Simulation summary

| formula | symmetry | case | functional | remark | result |
|---|---|---|---|---|---|
| monoclinic HfO2 | P21/c | Ti on Hf's site, neutral | GGA-PBEsol | - | distance between Ti and its 4th closest O neighbour 2.10 Å; Ti–O stretching force constant for the 4th nearest O atom 0.0 eV/Å²; distance between Ti and its 5th closest O neighbour 2.12 Å; Ti–O stretching force constant for the 5th nearest O atom 0.2 eV/Å²; distance between Ti and its 6th closest O neighbour 2.23 Å; Ti–O stretching force constant for the 6th nearest O atom -1.4 eV/Å² |
| symmetric (112)[11̄0] tilt boundary of a rutile TiO₂ bicrystal | - | - | r²SCAN | from thin grains and few k-points, so it can be tenths of an eV off; may depend on the cell's size | calculated forbidden gap 2.43 eV |
| one added water molecule (whole or as two hydroxyls) in amorphous In-Ga oxide (In:Ga = 1:1) | - | at a site beside a void where it rests at charge 0 as two hydroxyls, with O bonded to In at 2.16 Å, In at 2.16 Å, Ga at 2.17 Å, and O bonded to Ga at 2.09 Å, In at 2.18 Å, Fermi level at the conduction band minimum, against water vapour | HSE | a learned potential made the glass; not checked against measurements, and a related check on crystals missed; without dispersion; one site in one model | E_form, charge state 0 -0.72 eV |
| amorphous Ga-Zn oxide (Ga:Zn = 1:1) | - | Zn atom (bonded to 3 O and 1 H; to 4 O without the defect; 1.73 Å from the defect) at an O vacancy holding one H (charge -1; as H on metal; the missing O was bonded to 1 Ga and 3 Zn; nearest metals Ga at 1.5 Å, Zn at 1.7 Å, Zn at 1.8 Å, Zn at 2.0 Å and Ga at 3.3 Å) | r²SCAN | not checked against measurements; a learned potential made the glass; metals trap two of the electrons, and in HSE06 such forms are almost never as stable as charge +1; without the cell's charged background, about 0.2 eV higher per unit of positive charge; with the core hole its sign may differ | Zn 1s BE shift (initial state only) vs. mean Zn BE of the defect-free film 0.40 eV; initial-state chemical shift of the Zn 1s XPS binding energy from the same atom's defect-free value 0.73 eV |
| amorphous 5:1:6 indium-gallium-zinc oxide | - | Zn atom (bonded to 4 O; 2.48 Å from the defect) at interstitial H (charge -1; as a hydroxyl; nearest metals Zn at 2.4 Å, Zn at 2.5 Å, Zn at 2.5 Å, Ga at 2.7 Å and In at 2.8 Å) | LAK on r2SCAN geometries | such values missed their lab check; a learned potential made the glass; it may ionize in a larger cell; metals trap two of the electrons, and in HSE06 such forms are almost never as stable as charge +1; includes a lasting rearrangement of the glass | ⁶⁷Zn NMR quadrupolar coupling parameter C_Q 25.2 MHz |
| gas-phase DI channel e⁻ + MoS₂ → 2e⁻ + MoS⁺ + S | - | - | B2GP-PLYP-D3(BJ)//ωB97X-D3(BJ) | not checked against measurements; spin-contaminated | minimum energy thermochemically required for the reaction at 0 K 12.32 eV |
| initially bare amorphous InGaZnO4, after replacing 0.9 O per nm² by 2 F each | - | reaction O(surface) + F2(g) → 2 F(surface) + 1/2 O2(g), 1.16 nm² cell | RPBE//r2SCAN+rVV10 | not checked against measurements; one patch of a glass that a learned potential made | cumulative average reaction energy up to this coverage, starting from zero -4.21 eV |
| the gas-phase ligand exchange MoI4 + AlCl3 → MoClI3 + AlCl2I | - | - | collision-limit rate theory on ωB97M-V//ωB97X-D3(BJ) | not checked against measurements; no saddle was found, and the real rate may be far lower | log10 of an upper bound on the fraction of collisions that lead to reaction at 100 °C in the high-pressure limit -1.1; log10 of an upper bound on the fraction of collisions that lead to reaction at 200 °C in the high-pressure limit -0.7; log10 of an upper bound on the fraction of collisions that lead to reaction at 300 °C in the high-pressure limit -0.4; log10 of an upper bound on the fraction of collisions that lead to reaction at 400 °C in the high-pressure limit -0.3 |
| a-GaZnO (Ga:Zn = 2:1) | - | O atom (bonded to 2 Ga and 1 Zn at 1.87 to 1.91 Å), undefected host, quenched structure no. 2 | r²SCAN | such values missed their lab check; a learned potential made the glass | nuclear quadrupole coupling constant C_Q of ¹⁷O 5.22 MHz; quadrupolar asymmetry parameter η_Q 0.47 |
| polar o-phase of ZrO₂ (Pca2₁) | - | in-plane cell vectors of the polar phase's (001) plane scaled by +1% biaxial strain, own orientation of lowest energy | r2SCAN+rVV10 | not checked against measurements | energy relative to the polar orthorhombic Pca2_1 film -4.3 meV per formula unit |
| Ru (0001), bare | - | reaction C6H6N* + NH3 → aniline + NH2* at a full inhibitor layer of aniline (bound by aniline → C6H6N* + ½ H2; 1.9 per nm²), lateral cell area: 1.57 nm² | rev-vdW-DF2//r2SCAN+rVV10 | r2SCAN+rVV10 missed its lab check on layers' densities and losses | energy barrier with respect to the adsorbed state 0.29 eV; transition-state energy relative to the separated reactants -0.57 eV; reaction energy with the products still adsorbed, referenced to the separated reactants -0.61 eV; E(separated products) − E(separated reactants) 1.79 eV; gaseous product desorption energy 2.40 eV |
| CaNiN (calcium nickel nitride) | P4₂/mmc | DFT-r2SCAN optimised crystal structure | r2SCAN + Boltzmann transport with a constant mean free path | this method missed its lab check; a component's sign depends on the scattering that is assumed; so anisotropic that a polycrystal's value can lie far from the mean; numerically unsure, as it hardly conducts in one direction | ordinary low-field Hall coefficient R_H for B ∥ a at 295 K (negative for electrons) 3.12 ×10⁻¹⁰ m³/C; ordinary Hall coefficient R_0 in the low-field limit (T = 295 K, H ∥ c, negative for electrons) -0.077 ×10⁻¹⁰ m³/C; ordinary Hall effect (OHE) coefficient averaged over orientations at 295 K (weak field, negative for electrons) 2.05 ×10⁻¹⁰ m³/C |
| gaseous AuF2 | - | name: gold difluoride | ωB97M-V//ωB97X-D3(BJ) | - | Au 5d weight in the excess-electron MO of the relaxed anion 48 %; Au 6s weight in the excess-electron MO of the relaxed anion 40 %; F 2p weight in the excess-electron MO of the relaxed anion 10 %; r_rms of the extra electron's orbital in the relaxed anion 1.4 Å |
| rutile TiO₂ supercell (8 formula units) with 1 Ge substituting for Ti | - | epitaxial (001) film, +2% misfit strain, C2/m phase, ideal rutile frame with a ≤ b | LDA | the same calculation in r2SCAN+rVV10 missed its lab check; functionals disagree on whether it's polar; r2SCAN+rVV10 missed a lab check of how strain shifts anatase's soft mode; undoped rutile TiO2 comes out much too soft | soft TO mode frequency for E ∥ a 45 cm-1; soft-mode frequency along the b axis 45 cm-1; frequency of the c-polarised soft phonon 99 cm-1; fractional soft-mode contribution to ε_ion along a 0.58; fractional soft-mode contribution to ε_ion along b 0.58; soft-mode fraction of the ionic dielectric constant along c 0.63 |
| the gas-phase addition WOF4 + CH3OH → W(CH3O)(OH)F4 | - | - | r2SCAN-D4//ωB97X-D3(BJ) (ωB97X-V for some structures) | not checked against measurements | enthalpy of activation at 298 K (singlet pathway, from separated reactants) 25.8 kJ mol⁻¹ |
| O + Mo system (two neutral atoms in free space) | - | energies in the center-of-mass system, collision at zero impact parameter, lowest state found | scalar-relativistic PBE0 | not checked against measurements | turning-point distance for a collision energy of 1 eV 1.300 Å; turning-point distance for a collision energy of 3 eV 1.260 Å; turning-point distance for a collision energy of 10 eV 1.164 Å; turning-point distance for a collision energy of 30 eV 1.020 Å; turning-point distance for a collision energy of 100 eV 0.826 Å; turning-point distance for a collision energy of 300 eV 0.643 Å |